- Ca4InSb [P4/mmm, No. 123], P_Sb, 1/4 substitution: hybrid DFT (HSE06) density of states within about 0.4 eV of the Fermi level 0.247 states/eV per atom
- (0 1 0)-oriented CrZrTaC3 surface [Imm2, No. 44], t_film = 8.9 Å: DFT (r2SCAN) computed band gap 0.00 eV